Calculated properties

| crystal | symmetry | system | functional | remark | mean phonon energy ħω for electron capture at q = 0 [meV] |
|---|---|---|---|---|---|
| zinc-blende Ge0.5Si0.5 | F-43m, No. 216 | point defect Ag_Ge | DFT-HSE06 | unreliable, as a larger cell changes the relaxation energy greatly | 32 |